La₈Sb₄AsTe₃ (R3̄m, rhombohedral) by r2SCAN+rVV10 -> colour CIELAB (L*) 64, colour CIELAB (a*) -2, colour CIELAB (b*) 0.00, colour CIELAB (C*) 2
Ni₄YAs₂ (P4₂/mnm, tetragonal) by r2SCAN meta-GGA -> interband ε2 (3 eV) 9.6, interband ε2 (5 eV) 9.3
UH₄I₅ (I4, tetragonal) by r2SCAN+rVV10 shifted to the HSE06 gap -> computed onset above band gap 0.06 eV, onset of direct absorption at 10 per μm 2.17 eV, direct absorption at 589 nm 5.2 per μm, efficiency of an ideal solar cell 0.5 μm thick by direct absorption 28.1 %
C₈H₁₆CdCl₄N₆O₂ (P1̄, triclinic) by r2SCAN+rVV10 -> mean Bader charge (Cd) 1.19 e, mean Bader charge (C) 0.99 e, mean Bader charge (O) -1.23 e, mean Bader charge (N) -1.31 e, mean Bader charge (H) 0.25 e, mean Bader charge (Cl) -0.70 e
FeSr₂F₆ (P2₁/c, monoclinic) by r2SCAN+U shifted to the HSE06 gap -> refractive index at long wavelengths 1.49, electronic permittivity 2.23, refractive index at 589 nm 1.50, birefringence at long wavelengths 0.019, birefringence at 589 nm 0.019, Abbe number 82
SrGeO₂S (Cmcm, orthorhombic) by r2SCAN meta-GGA -> electrons per atom (filled shells, S 3p) 5.0, band centre from the valence band top (filled shells, S 3p) -1.17 eV
CoTiGe (P6̄2m, hexagonal) by r2SCAN meta-GGA -> mean Bader basin volume (Ti) 9.9 Å³, mean Bader basin volume (Co) 14.3 Å³, mean Bader basin volume (Ge) 16.3 Å³
Au5GaSn (P4/mmm) by r2SCAN meta-GGA -> unscreened plasma energy of free electrons 7.15 eV, least unscreened plasma energy over polarisations 6.90 eV, plasmonic quality −ε1/ε2 at 633 nm 1.8, sunlight absorbed by an opaque piece 20 %, daylight through a 10 nm film 31 %, width of hyperbolic range 0.00 eV
SnCeK₂Te₄ (P2/m, monoclinic) by r2SCAN+rVV10 -> computed band gap 0.00 eV
AlCo₅ (P6̄2m, hexagonal) by r2SCAN meta-GGA -> magnetisation 1.48 T, spin polarisation at Fermi level -47 %
RbZnH₂Se₂O₆Br (P2/c, monoclinic) by r2SCAN meta-GGA -> electrons per atom (filled shells, Rb 4p) 6.0, band centre from the valence band top (filled shells, Rb 4p) -8.56 eV, electrons per atom (filled shells, Zn 3d) 10, band centre from the valence band top (filled shells, Zn 3d) -4.48 eV, electrons per atom (filled shells, H 1s) 0.4, band centre from the valence band top (filled shells, H 1s) -6.89 eV
ZrF₄ (P1̄, triclinic) by r2SCAN meta-GGA -> shear modulus 39.5 GPa, Young's modulus 101 GPa, Poisson ratio 0.28, density 4.48 g/cm³, hydrostatic bulk modulus 67.4 GPa, universal anisotropy index 2.9; vs experiment: ZrF4 (C2/c): density 4.66 g/cm³ (X-ray)
La8NiRh2C (P2/m) by r2SCAN meta-GGA -> states at the Fermi level per eV per atom of its element (La 5d) 1.22, states at the Fermi level per eV per atom of its element (La 4f) 0.11, states at the Fermi level per eV per atom of its element (Ni 3d) 0.35, states at the Fermi level per eV per atom of its element (Rh 4d) 0.18, states at the Fermi level per eV per atom of its element (C 2p) 0.21
FePd4Au5 (C2/m) by r2SCAN meta-GGA -> mean Bader basin volume (Fe) 11.0 Å³, mean Bader basin volume (Pd) 15.6 Å³, mean Bader basin volume (Au) 17.3 Å³
ScCo₃Sr₆O₁₂ (P1, triclinic) by HSE06 hybrid DFT -> computed band gap 2.83 eV
ZnPd₁₂Y₄ (Im3̄m, cubic) by r2SCAN meta-GGA -> reflectance (450 nm) 53 %, reflectance (550 nm) 57 %, reflectance (633 nm) 55 %, reflectance (650 nm) 55 %
Pb2FePuO8 (Cmmm) by r2SCAN+U -> net magnetic moment 0.00 μB/atom
CuRb₂Br₄ (P4/mmm, tetragonal) by r2SCAN+rVV10 shifted to the HSE06 gap -> refractive index at 589 nm (across c) 2.31, refractive index at 589 nm (along c) 1.63
RuFeMgP₂ (I4̄m2, tetragonal) by r2SCAN meta-GGA -> interband ε2 (0.5 eV) 53, interband ε2 (0.75 eV) 35, interband ε2 (1 eV) 21, interband ε2 (1.25 eV) 21, interband ε2 (1.5 eV) 19, interband ε2 (2 eV) 15
YCuGa (Pnma) by r2SCAN meta-GGA -> field gradient Vzz (Y) 2.73 ×10²¹ V/m², field gradient's asymmetry (Y) 0.80, field gradient Vzz (Cu) 3.56 ×10²¹ V/m², field gradient's asymmetry (Cu) 0.24, quadrupole coupling size (Cu) 18.9 MHz, highest NQR line (Cu) 9.55 MHz
RhAg₄F₇ (C2/m, monoclinic) by r2SCAN meta-GGA -> electrons per atom (filled shells, Ag 4d) 9.9, band centre from the valence band top (filled shells, Ag 4d) -1.47 eV, electrons per atom (filled shells, Rh 4d) 7.1, band centre from the valence band top (filled shells, Rh 4d) -2.33 eV, electrons per atom (filled shells, F 2p) 5.6, band centre from the valence band top (filled shells, F 2p) -4.39 eV
RuSc₄Sb (P2₁/m, monoclinic) by r2SCAN meta-GGA -> mean Bader basin volume (Sc) 13.8 Å³, mean Bader basin volume (Ru) 33.2 Å³, mean Bader basin volume (Sb) 39.0 Å³
Ti4NiZn5 (P4/mmm) by r2SCAN meta-GGA -> colour CIELAB (L*) 76, colour CIELAB (a*) 3, colour CIELAB (b*) -1, colour CIELAB (C*) 4
Mg5Pt4Ag (P4/mmm) by r2SCAN meta-GGA -> unscreened plasma energy of free electrons 6.63 eV, least unscreened plasma energy over polarisations 6.19 eV, lowest plasmon 15.27 eV, plasmonic quality −ε1/ε2 at 633 nm 0.85, sunlight absorbed by an opaque piece 26 %, daylight through a 10 nm film 29 %
Ca3Pm2UAs6 (C2/m) by r2SCAN+rVV10 -> electron density of states mass 11 m_e, effective density of conduction states at 300 K 9e+20 per cm³, distance to the next conduction band 0.14 eV, hole mass 0.96 m_e, hole density of states mass 2.1 m_e, effective density of valence states at 300 K 7.7e+19 per cm³
Ca2Sc2CBi2 (I4/mmm) by r2SCAN meta-GGA -> volume 24.4 Å³/atom
CoLiFr₂F₆ (C2/m, monoclinic) by r2SCAN+U -> energy above hull 10 meV/atom, density 6.02 g/cm³, formation energy with spin-orbit coupling -2.728 eV/atom
Au₄Pd₅Fe (P4/mmm, tetragonal) by r2SCAN meta-GGA -> formation energy -0.12 eV/atom
In₃Nb₄Hf₂C₃ (C2/c, monoclinic) by r2SCAN meta-GGA -> field gradient Vzz (Hf) 9.36 ×10²¹ V/m², field gradient's asymmetry (Hf) 0.27, quadrupole coupling size (Hf) 763 MHz, highest NQR line (Hf) 162 MHz
Li₈PoO₆ (R3̄, rhombohedral) by r2SCAN + spin-orbit coupling -> r2SCAN gap with the coupling 2.90 eV
Ir₆YGe₃Si (P6̄m2, hexagonal) by r2SCAN meta-GGA -> unscreened plasma energy of free electrons 2.80 eV, least unscreened plasma energy over polarisations 2.56 eV, lowest plasmon 21.75 eV, sunlight absorbed by an opaque piece 49 %, daylight through a 10 nm film 24 %, width of hyperbolic range 0.00 eV
Y8P3NS4 (R-3m) by r2SCAN meta-GGA -> formation energy -2.08 eV/atom